Relaxed structures from a DFT study of W at the coincidence interface of Rh(111) with N-terminated WC-type TaN(0001)

They can include metastable forms and reference structures, such as a clean host or a free molecule. Learned potentials proposed many of the starting structures, and made any amorphous part.

A periodic cell (N52Rh95Ta39W), relaxed in r2SCAN with the first 42 atoms held:
187
Lattice="10.7495 0 0 -5.3747 9.3093 0 -5.3747 3.1031 22.7178" pbc="T T T"
Ta 5.364 3.093 19.242
Ta -2.479 3.802 19.221
Ta 3.282 5.258 19.212
Ta -4.564 5.951 19.209
Ta -1.654 6.655 19.212
Ta 1.223 7.398 19.221
Ta -6.622 8.13 19.209
Ta -3.706 8.823 19.209
Ta -0.821 9.541 19.242
Ta -8.687 10.27 19.242
Ta -5.771 10.991 19.212
Ta -2.888 11.704 19.221
Ta 0.41 4.532 19.253
N -2.947 5.473 20.343
N 2.905 6.968 20.343
N -4.964 7.635 20.312
N -4.101 10.463 20.343
N -0.821 3.292 20.441
N 2.099 4.085 20.441
N -5.826 4.811 20.35
N -0.047 6.218 20.441
N -2.087 8.3 20.35
N 0.832 9.041 20.45
N -6.979 9.793 20.35
N -1.27 11.221 20.45
N -9.081 11.952 20.45
Rh 0.444 7.637 22.11
Rh -7.671 12.317 22.11
Rh -2.291 12.259 22.11
Rh 1.814 5.198 22.228
Rh -6.22 5.251 22.236
Rh -3.533 5.37 22.234
Rh -0.868 5.414 22.228
Rh -7.641 7.527 22.234
Rh -2.272 7.739 22.236
Rh -9.038 9.901 22.182
Rh -6.401 9.914 22.236
Rh -3.719 10.006 22.234
Rh -0.965 10.03 22.182
Rh -10.265 12.283 22.182
Rh -5.089 12.293 22.228
Rh -4.964 7.635 22.28
Rh 0.446 1.412 1.688
Rh 3.119 1.431 1.677
Rh 5.785 1.416 1.69
Rh 8.493 1.399 1.684
Rh -0.921 3.73 1.7
Rh 7.134 3.719 1.673
Rh 1.761 3.762 1.702
Rh 4.442 3.769 1.682
Rh -2.293 6.04 1.686
Rh 0.395 6.069 1.705
Rh 3.081 6.102 1.692
Rh 5.768 6.06 1.656
Rh -3.603 8.391 1.655
Rh -0.952 8.389 1.682
Rh 1.731 8.409 1.677
Rh 4.44 8.416 1.657
Rh 5.798 2.962 3.845
Rh -2.278 7.607 3.841
Rh -0.934 0.627 3.866
Rh 1.759 0.626 3.874
Rh 4.441 0.638 3.869
Rh 7.123 0.632 3.869
Rh -2.281 2.954 3.874
Rh 0.405 2.956 3.863
Rh 3.106 2.953 3.878
Rh -3.623 5.285 3.867
Rh -0.938 5.285 3.883
Rh 1.759 5.288 3.888
Rh 4.451 5.282 3.867
Rh -4.958 7.613 3.86
Rh 0.408 7.621 3.879
Rh 3.105 7.618 3.874
Rh -0.929 2.179 6.063
Rh 1.771 2.166 6.079
Rh 4.43 2.161 6.102
Rh 7.12 2.176 6.088
Rh -2.28 4.491 6.075
Rh 0.414 4.497 6.068
Rh 3.095 4.501 6.062
Rh 5.776 4.489 6.069
Rh -3.616 6.818 6.05
Rh -0.932 6.829 6.063
Rh 1.748 6.837 6.076
Rh 4.443 6.832 6.054
Rh -4.953 9.155 6.054
Rh -2.266 9.16 6.081
Rh 0.414 9.158 6.086
Rh 3.099 9.174 6.075
Rh 0.403 1.381 8.246
Rh 3.121 6.014 8.244
Rh 5.791 6.049 8.234
Rh -2.258 6.082 8.238
Rh -3.602 8.4 8.247
Rh 4.441 8.372 8.232
W 3.093 1.378 8.318
Rh 5.762 1.389 8.264
Rh 8.445 1.407 8.274
Rh -0.951 3.738 8.255
Rh 1.761 3.658 8.269
Rh 4.429 3.675 8.28
Rh 7.114 3.736 8.275
Rh 0.461 6.055 8.259
Rh -0.914 8.4 8.27
Rh 1.77 8.374 8.279
Rh 0.282 2.925 10.427
Rh 1.839 5.128 10.44
Rh 4.505 5.233 10.418
Rh -3.565 5.348 10.413
Rh -0.855 5.353 10.391
Rh 3.131 7.515 10.417
Rh -4.971 7.593 10.377
Rh -2.247 7.649 10.441
Rh -6.392 9.897 10.411
Rh -3.724 9.9 10.442
Rh -0.939 9.936 10.449
Rh 3.092 2.856 10.493
Rh 5.829 2.95 10.505
Rh -2.299 3.04 10.532
Rh 1.733 9.882 10.493
Rh 0.504 7.543 10.552
N 4.115 1.931 12.191
N 7.036 2.639 12.2
N -0.826 3.295 12.226
N -0.054 6.25 12.216
N 0.82 9.068 12.207
N 2.069 4.13 12.252
N 4.931 4.839 12.309
N -2.96 5.483 12.308
N 2.904 6.982 12.316
N -4.969 7.646 12.347
N -2.093 8.344 12.292
N -6.974 9.791 12.304
N -4.094 10.498 12.308
Ta 2.488 2.423 13.431
Ta 5.362 3.108 13.414
Ta -2.482 3.811 13.429
Ta 0.393 4.551 13.407
Ta 3.278 5.272 13.441
Ta -1.664 6.676 13.434
Ta 1.215 7.42 13.433
Ta -3.709 8.842 13.445
Ta -0.825 9.562 13.419
Ta 2.064 10.278 13.416
Ta -5.77 11.004 13.444
Ta -4.562 5.966 13.456
Ta -6.628 8.144 13.455
N -3.726 2.624 14.904
N -0.825 3.349 14.917
N 2.056 4.076 14.922
N 4.951 4.771 14.93
N -2.901 5.478 14.932
N -0.016 6.209 14.913
N 2.87 6.941 14.935
N -4.966 7.647 14.943
N -2.065 8.363 14.924
N 0.815 9.083 14.909
N -7.038 9.802 14.93
N -4.122 10.523 14.931
N -1.238 11.233 14.903
Ta 2.481 2.397 16.327
Ta 5.37 3.105 16.328
Ta -2.485 3.817 16.327
Ta 0.407 4.541 16.329
Ta 3.296 5.259 16.329
Ta -4.555 5.965 16.33
Ta -1.659 6.682 16.326
Ta 1.228 7.407 16.329
Ta -6.624 8.126 16.33
Ta -3.719 8.838 16.328
Ta -0.83 9.555 16.328
Ta 2.06 10.27 16.329
Ta -5.787 10.989 16.328
N -0.821 3.343 17.742
N 2.058 4.069 17.741
N 4.95 4.768 17.73
N -2.901 5.471 17.722
N -0.01 6.2 17.741
N 2.873 6.936 17.723
N -4.965 7.641 17.716
N -2.061 8.354 17.729
N -7.036 9.798 17.73
N -4.119 10.513 17.723
N -3.725 2.62 17.752
N 0.816 9.076 17.752
N -1.238 11.225 17.751

A periodic cell (N52Rh95Ta39W), relaxed in r2SCAN with the first 42 atoms held:
187
Lattice="10.7495 0 0 -5.3747 9.3093 0 -5.3747 3.1031 22.7178" pbc="T T T"
Ta 5.364 3.093 19.242
Ta -2.479 3.802 19.221
Ta 3.282 5.258 19.212
Ta -4.564 5.951 19.209
Ta -1.654 6.655 19.212
Ta 1.223 7.398 19.221
Ta -6.622 8.13 19.209
Ta -3.706 8.823 19.209
Ta -0.821 9.541 19.242
Ta -8.687 10.27 19.242
Ta -5.771 10.991 19.212
Ta -2.888 11.704 19.221
Ta 0.41 4.532 19.253
N -2.947 5.473 20.343
N 2.905 6.968 20.343
N -4.964 7.635 20.312
N -4.101 10.463 20.343
N -0.821 3.292 20.441
N 2.099 4.085 20.441
N -5.826 4.811 20.35
N -0.047 6.218 20.441
N -2.087 8.3 20.35
N 0.832 9.041 20.45
N -6.979 9.793 20.35
N -1.27 11.221 20.45
N -9.081 11.952 20.45
Rh 0.444 7.637 22.11
Rh -7.671 12.317 22.11
Rh -2.291 12.259 22.11
Rh 1.814 5.198 22.228
Rh -6.22 5.251 22.236
Rh -3.533 5.37 22.234
Rh -0.868 5.414 22.228
Rh -7.641 7.527 22.234
Rh -2.272 7.739 22.236
Rh -9.038 9.901 22.182
Rh -6.401 9.914 22.236
Rh -3.719 10.006 22.234
Rh -0.965 10.03 22.182
Rh -10.265 12.283 22.182
Rh -5.089 12.293 22.228
Rh -4.964 7.635 22.28
Rh 0.44 1.427 1.687
Rh 3.117 1.448 1.675
Rh 5.781 1.431 1.694
Rh 8.486 1.418 1.686
Rh -0.927 3.744 1.701
Rh 7.126 3.732 1.675
Rh 1.756 3.777 1.702
Rh 4.439 3.781 1.686
Rh -2.3 6.054 1.687
Rh 0.387 6.08 1.706
Rh 3.077 6.113 1.687
Rh 5.766 6.072 1.657
Rh -3.608 8.407 1.653
Rh -0.959 8.402 1.68
Rh 1.725 8.422 1.672
Rh 4.436 8.431 1.654
Rh 3.107 7.648 3.845
Rh -2.297 7.651 3.842
Rh -0.943 0.651 3.862
Rh 1.748 0.652 3.869
Rh 4.434 0.659 3.869
Rh 7.118 0.652 3.869
Rh -2.288 2.979 3.878
Rh 0.405 2.967 3.863
Rh 3.096 2.98 3.88
Rh 5.782 2.981 3.869
Rh -3.632 5.314 3.874
Rh -0.946 5.313 3.886
Rh 1.75 5.317 3.885
Rh 4.442 5.312 3.865
Rh -4.967 7.641 3.854
Rh 0.401 7.646 3.875
Rh 4.421 6.873 6.047
Rh -0.94 2.212 6.061
Rh 1.751 2.211 6.071
Rh 4.428 2.201 6.098
Rh 7.116 2.208 6.096
Rh -2.296 4.526 6.068
Rh 0.4 4.548 6.075
Rh 3.088 4.537 6.058
Rh 5.764 4.534 6.077
Rh -3.632 6.858 6.052
Rh -0.932 6.856 6.071
Rh 1.731 6.871 6.07
Rh -4.966 9.195 6.056
Rh -2.278 9.182 6.068
Rh 0.402 9.197 6.085
Rh 3.085 9.201 6.069
Rh 0.358 1.433 8.243
Rh 1.716 3.742 8.246
Rh -2.264 6.126 8.244
Rh 3.081 6.062 8.228
Rh 5.775 6.088 8.24
Rh -3.631 8.421 8.238
Rh 4.425 8.412 8.232
Rh 3.072 1.424 8.289
Rh 5.77 1.429 8.273
Rh 8.428 1.449 8.279
Rh 4.422 3.73 8.278
Rh -0.973 3.803 8.251
Rh 7.108 3.782 8.28
W 0.415 6.088 8.293
Rh -0.909 8.416 8.27
Rh 1.752 8.399 8.271
Rh 0.267 2.992 10.42
Rh 1.807 5.249 10.37
Rh 4.479 5.259 10.42
Rh -3.589 5.382 10.431
Rh -0.884 5.417 10.416
Rh -4.976 7.64 10.378
Rh 3.128 7.569 10.429
Rh -2.277 7.716 10.428
Rh -6.399 9.946 10.415
Rh -3.726 9.982 10.421
Rh 5.807 2.987 10.483
Rh -2.316 3.075 10.538
Rh 0.48 7.592 10.458
Rh 1.707 9.912 10.524
Rh -0.976 10.021 10.502
Rh 2.97 2.951 10.573
N 4.137 1.901 12.207
N 7.042 2.632 12.197
N -0.818 3.272 12.216
N 2.127 4.047 12.232
N -0.047 6.216 12.22
N 0.85 9.085 12.23
N 4.937 4.815 12.298
N -2.951 5.482 12.311
N 2.908 6.959 12.308
N -4.962 7.635 12.346
N -2.1 8.311 12.306
N -6.971 9.783 12.306
N -4.094 10.448 12.318
Ta 2.498 2.389 13.438
Ta 5.375 3.096 13.417
Ta -2.471 3.801 13.428
Ta 0.417 4.529 13.396
Ta 3.283 5.252 13.441
Ta -1.646 6.652 13.438
Ta 1.222 7.401 13.427
Ta -6.625 8.126 13.449
Ta -0.817 9.538 13.418
Ta 2.075 10.27 13.423
Ta -5.76 10.99 13.443
Ta -4.563 5.945 13.452
Ta -3.703 8.818 13.457
N -3.72 2.616 14.906
N -0.816 3.338 14.912
N 2.062 4.059 14.917
N 4.956 4.759 14.927
N -2.893 5.464 14.931
N -0.006 6.193 14.912
N 2.874 6.928 14.93
N -4.963 7.632 14.942
N -2.057 8.349 14.93
N 0.82 9.07 14.912
N -7.033 9.79 14.93
N -4.116 10.507 14.937
N -1.23 11.217 14.908
Ta 2.486 2.387 16.331
Ta 5.375 3.096 16.33
Ta -2.479 3.809 16.327
Ta 0.413 4.531 16.327
Ta 3.3 5.25 16.328
Ta -4.551 5.956 16.329
Ta -1.654 6.671 16.327
Ta 1.233 7.397 16.326
Ta -6.621 8.116 16.329
Ta -3.714 8.828 16.331
Ta -0.825 9.545 16.331
Ta 2.064 10.261 16.331
Ta -5.782 10.98 16.329
N -0.818 3.338 17.741
N 2.061 4.063 17.741
N 4.952 4.763 17.73
N -2.898 5.465 17.722
N -0.007 6.193 17.74
N 2.876 6.93 17.722
N -4.963 7.634 17.716
N -2.058 8.347 17.729
N -7.032 9.792 17.73
N -4.116 10.506 17.724
N -3.722 2.615 17.752
N 0.819 9.069 17.752
N -1.235 11.219 17.753

A periodic cell (N52Rh95Ta39W), relaxed in r2SCAN with the first 42 atoms held:
187
Lattice="10.7495 0 0 -5.3747 9.3093 0 -5.3747 3.1031 22.7178" pbc="T T T"
Ta 5.364 3.093 19.242
Ta -2.479 3.802 19.221
Ta 3.282 5.258 19.212
Ta -4.564 5.951 19.209
Ta -1.654 6.655 19.212
Ta 1.223 7.398 19.221
Ta -6.622 8.13 19.209
Ta -3.706 8.823 19.209
Ta -0.821 9.541 19.242
Ta -8.687 10.27 19.242
Ta -5.771 10.991 19.212
Ta -2.888 11.704 19.221
Ta 0.41 4.532 19.253
N -2.947 5.473 20.343
N 2.905 6.968 20.343
N -4.964 7.635 20.312
N -4.101 10.463 20.343
N -0.821 3.292 20.441
N 2.099 4.085 20.441
N -5.826 4.811 20.35
N -0.047 6.218 20.441
N -2.087 8.3 20.35
N 0.832 9.041 20.45
N -6.979 9.793 20.35
N -1.27 11.221 20.45
N -9.081 11.952 20.45
Rh 0.444 7.637 22.11
Rh -7.671 12.317 22.11
Rh -2.291 12.259 22.11
Rh 1.814 5.198 22.228
Rh -6.22 5.251 22.236
Rh -3.533 5.37 22.234
Rh -0.868 5.414 22.228
Rh -7.641 7.527 22.234
Rh -2.272 7.739 22.236
Rh -9.038 9.901 22.182
Rh -6.401 9.914 22.236
Rh -3.719 10.006 22.234
Rh -0.965 10.03 22.182
Rh -10.265 12.283 22.182
Rh -5.089 12.293 22.228
Rh -4.964 7.635 22.28
Rh 0.445 1.427 1.688
Rh 3.118 1.443 1.671
Rh 5.785 1.428 1.704
Rh 8.492 1.414 1.682
Rh -0.922 3.741 1.703
Rh 7.131 3.73 1.672
Rh 1.76 3.772 1.703
Rh 4.443 3.779 1.682
Rh -2.295 6.052 1.688
Rh 0.392 6.078 1.703
Rh 3.08 6.112 1.688
Rh 5.769 6.072 1.654
Rh -3.604 8.402 1.654
Rh -0.955 8.399 1.682
Rh 1.73 8.42 1.672
Rh 4.439 8.428 1.654
Rh -0.938 0.646 3.859
Rh 1.753 0.646 3.867
Rh 7.123 0.649 3.861
Rh 4.441 0.658 3.862
Rh -2.283 2.976 3.874
Rh 0.412 2.973 3.884
Rh 3.102 2.976 3.874
Rh 5.789 2.977 3.862
Rh -3.625 5.31 3.868
Rh -0.94 5.308 3.883
Rh 1.758 5.311 3.883
Rh 4.448 5.306 3.859
Rh -4.964 7.634 3.855
Rh -2.279 7.64 3.86
Rh 0.41 7.64 3.874
Rh 3.103 7.636 3.867
Rh 5.774 4.506 6.041
Rh -3.624 6.85 6.047
Rh 4.435 6.864 6.047
Rh -4.958 9.188 6.047
Rh -2.253 9.19 6.041
Rh 3.081 9.205 6.04
Rh -0.937 2.203 6.063
Rh 1.763 2.199 6.072
Rh 4.442 2.197 6.089
Rh 7.121 2.204 6.09
Rh -2.288 4.523 6.072
Rh 0.409 4.53 6.063
Rh 3.098 4.528 6.062
Rh -0.933 6.86 6.062
Rh 1.751 6.869 6.071
Rh 0.413 9.19 6.089
Rh 0.367 1.431 8.235
Rh 3.114 6.045 8.234
Rh -2.254 6.116 8.234
Rh 5.792 6.098 8.247
Rh -3.639 8.409 8.247
Rh 4.448 8.395 8.246
Rh 3.083 1.408 8.279
Rh 5.784 1.427 8.273
Rh 8.442 1.439 8.271
Rh 1.749 3.713 8.257
Rh 4.446 3.724 8.272
Rh -0.968 3.779 8.257
Rh 7.117 3.777 8.278
Rh 0.447 6.1 8.257
Rh -0.911 8.43 8.272
Rh 1.776 8.408 8.277
Rh 0.286 2.979 10.406
Rh 1.814 5.2 10.403
Rh 4.512 5.272 10.423
Rh -3.568 5.41 10.426
Rh -0.874 5.411 10.405
Rh 3.16 7.536 10.427
W -4.966 7.634 10.353
Rh -2.285 7.713 10.424
Rh -6.376 9.915 10.423
Rh -3.741 9.955 10.427
Rh 5.824 2.981 10.485
Rh 1.734 9.923 10.485
Rh -0.959 9.995 10.485
Rh 3.019 2.918 10.563
Rh -2.294 3.075 10.564
Rh 0.499 7.596 10.563
N 4.121 1.917 12.194
N 7.04 2.624 12.194
N -0.832 3.277 12.215
N 2.118 4.084 12.215
N -0.055 6.234 12.215
N 0.818 9.053 12.194
N 4.941 4.82 12.306
N -2.952 5.479 12.319
N 2.911 6.97 12.32
N -4.965 7.635 12.317
N -2.105 8.312 12.306
N -6.98 9.773 12.306
N -4.104 10.456 12.32
Ta 2.49 2.397 13.432
Ta 5.369 3.097 13.414
Ta -2.479 3.799 13.432
Ta 0.41 4.532 13.387
Ta 3.282 5.26 13.441
Ta -1.656 6.655 13.441
Ta 1.22 7.401 13.432
Ta -0.827 9.544 13.414
Ta 2.063 10.264 13.414
Ta -5.769 10.99 13.441
Ta -4.564 5.946 13.467
Ta -6.628 8.133 13.467
Ta -3.702 8.826 13.467
N -3.724 2.613 14.904
N -0.819 3.337 14.912
N 2.059 4.065 14.912
N 4.955 4.762 14.93
N -2.899 5.463 14.934
N -0.01 6.194 14.912
N 2.871 6.932 14.934
N -4.965 7.635 14.941
N -2.062 8.353 14.93
N 0.815 9.072 14.904
N -7.038 9.79 14.93
N -4.117 10.51 14.934
N -1.236 11.221 14.904
Ta 2.483 2.389 16.328
Ta 5.372 3.097 16.328
Ta -2.482 3.808 16.328
Ta 0.41 4.532 16.324
Ta 3.297 5.252 16.328
Ta -4.553 5.956 16.332
Ta -1.657 6.672 16.328
Ta 1.229 7.399 16.328
Ta -6.624 8.118 16.332
Ta -3.716 8.83 16.332
Ta -0.828 9.547 16.328
Ta 2.061 10.262 16.328
Ta -5.785 10.981 16.329
N -0.819 3.338 17.74
N 2.059 4.064 17.74
N 4.95 4.762 17.73
N -2.899 5.465 17.723
N -0.009 6.193 17.74
N 2.873 6.931 17.723
N -4.964 7.635 17.718
N -2.059 8.348 17.73
N -7.035 9.794 17.73
N -4.118 10.509 17.723
N -3.724 2.615 17.751
N 0.817 9.07 17.751
N -1.237 11.22 17.751

A slab (N52Rh95Ta39W), relaxed in r2SCAN with the first 42 atoms held:
187
Lattice="10.7495 0 0 -5.3747 9.3093 0 0 0 33.78" pbc="T T F"
Ta 4.554 0.231 13.391
Ta 7.436 0.96 13.391
Ta -0.397 1.681 13.361
Ta 2.486 2.393 13.37
Ta 5.363 3.092 13.391
Ta 8.27 3.801 13.37
Ta 0.41 4.53 13.402
Ta 3.281 5.257 13.361
Ta 6.184 5.95 13.358
Ta -1.655 6.654 13.361
Ta 1.222 7.397 13.37
Ta 4.126 8.129 13.358
Ta -3.707 8.822 13.358
N 9.144 0.483 14.499
N 1.273 1.152 14.492
N 4.922 4.809 14.499
N -2.947 5.472 14.492
N 2.904 6.967 14.492
N 5.784 7.633 14.461
N -2.088 8.299 14.499
N 4.104 1.91 14.599
N 7.043 2.641 14.599
N -0.821 3.291 14.59
N 2.099 4.084 14.59
N -0.048 6.216 14.59
N 0.832 9.04 14.599
Rh 7.085 0.591 16.331
Rh 4.41 0.719 16.331
Rh 3.083 2.949 16.259
Rh 5.859 2.972 16.331
Rh 8.452 3.007 16.259
Rh 0.443 7.636 16.259
Rh 9.723 0.604 16.385
Rh 1.655 0.696 16.383
Rh 0.285 2.982 16.377
Rh 1.813 5.197 16.377
Rh 4.528 5.25 16.385
Rh -0.869 5.412 16.377
Rh 7.215 5.369 16.383
Rh 3.107 7.526 16.383
Rh 5.784 7.633 16.429
Rh -2.273 7.738 16.385
N 9.09 0.481 6.506
N 1.235 1.196 6.505
N 4.129 1.912 6.512
N 7.023 2.629 6.512
N -0.832 3.346 6.511
N 2.061 4.06 6.511
N 4.956 4.776 6.507
N -2.9 5.493 6.505
N -0.004 6.209 6.511
N 2.889 6.925 6.505
N 5.783 7.641 6.499
N -2.072 8.357 6.507
N 0.822 9.074 6.512
Ta 4.544 0.234 7.523
Ta 7.437 0.954 7.522
Ta -0.419 1.67 7.517
Ta 2.474 2.383 7.52
Ta 5.368 3.099 7.523
Ta 8.264 3.819 7.52
Ta 0.408 4.532 7.526
Ta 3.301 5.247 7.517
Ta 6.196 5.965 7.511
Ta -1.657 6.68 7.517
Ta 1.237 7.396 7.52
Ta 4.129 8.114 7.511
Ta -3.725 8.829 7.511
N 9.09 0.477 9.094
N 1.241 1.191 9.093
N 4.134 1.903 9.101
N 7.023 2.618 9.101
N -0.828 3.338 9.1
N 2.061 4.053 9.1
N 4.954 4.764 9.094
N -2.897 5.48 9.093
N -0.003 6.197 9.1
N 2.886 6.918 9.093
N 5.785 7.632 9.087
N -2.065 8.348 9.094
N 0.822 9.067 9.101
Ta 4.545 0.234 10.485
Ta 7.437 0.95 10.485
Ta -0.413 1.668 10.476
Ta 2.48 2.384 10.48
Ta 5.371 3.097 10.485
Ta 8.265 3.811 10.48
Ta 0.41 4.53 10.491
Ta 3.3 5.248 10.476
Ta 6.196 5.959 10.468
Ta -1.657 6.674 10.476
Ta 1.233 7.396 10.48
Ta 4.128 8.114 10.468
Ta -3.721 8.827 10.468
N 9.09 0.48 11.883
N 1.254 1.194 11.876
N 4.136 1.909 11.91
N 7.026 2.614 11.909
N -0.822 3.335 11.899
N 2.061 4.061 11.899
N 4.952 4.764 11.883
N -2.902 5.467 11.876
N -0.01 6.194 11.899
N 2.876 6.93 11.876
N 5.784 7.633 11.864
N -2.064 8.347 11.883
N 0.817 9.068 11.91
Rh 1.73 2.212 18.54
Rh 4.439 2.218 18.528
Rh 7.143 2.2 18.528
Rh -2.257 4.548 18.541
Rh 1.759 6.833 18.54
Rh 0.4 9.176 18.528
Rh -0.959 2.199 18.55
Rh 0.411 4.531 18.568
Rh 3.115 4.511 18.551
Rh 5.816 4.527 18.56
Rh 4.454 6.844 18.571
Rh -3.614 6.877 18.571
Rh -0.925 6.883 18.551
Rh -4.983 9.183 18.571
Rh -2.289 9.215 18.56
Rh 3.079 9.162 18.559
Rh 0.405 1.423 20.723
Rh 3.098 1.429 20.742
Rh 5.785 1.429 20.734
Rh 8.469 1.436 20.736
Rh 4.438 3.749 20.735
Rh -0.934 3.762 20.739
Rh 1.75 3.752 20.739
Rh 7.129 3.756 20.742
Rh -2.279 6.093 20.723
Rh 0.417 6.081 20.739
Rh 3.107 6.082 20.723
Rh -0.925 8.411 20.736
Rh 1.755 8.411 20.742
Rh 5.788 6.078 20.759
Rh -3.617 8.416 20.759
Rh 4.436 8.412 20.759
Rh 4.438 0.654 22.95
Rh 3.099 2.985 22.943
Rh 8.477 2.98 22.943
Rh 0.409 7.634 22.943
Rh 1.753 0.66 22.953
Rh 7.133 0.65 22.95
Rh 9.822 0.657 22.951
Rh 0.413 2.996 22.958
Rh 5.789 2.987 22.95
Rh -0.919 5.301 22.959
Rh 1.744 5.303 22.957
Rh 4.439 5.311 22.951
Rh 7.138 5.309 22.952
Rh -2.274 7.632 22.951
Rh 3.096 7.631 22.952
Rh 5.788 7.636 22.957
Rh -0.919 2.23 25.126
Rh 1.741 2.235 25.128
Rh 4.437 2.211 25.123
Rh 7.134 2.208 25.123
Rh -2.247 4.53 25.126
Rh 3.07 4.536 25.127
Rh 5.786 4.535 25.123
Rh -0.919 6.837 25.126
Rh 1.737 6.837 25.127
Rh -3.613 6.856 25.131
Rh 4.435 6.859 25.131
Rh -4.963 9.197 25.131
Rh -2.278 9.188 25.124
Rh 0.409 9.183 25.123
Rh 3.099 9.187 25.124
W 0.411 4.534 25.212
Rh 0.413 1.435 27.292
Rh 3.106 1.424 27.272
Rh 5.789 1.431 27.268
Rh 8.47 1.424 27.272
Rh -0.921 3.764 27.305
Rh 1.748 3.763 27.305
Rh 4.454 3.756 27.272
Rh 7.124 3.757 27.273
Rh -2.269 6.083 27.292
Rh 0.413 6.076 27.305
Rh 3.097 6.083 27.292
Rh 5.789 6.081 27.271
Rh -3.613 8.414 27.272
Rh -0.933 8.421 27.273
Rh 1.761 8.42 27.273
Rh 4.441 8.415 27.271
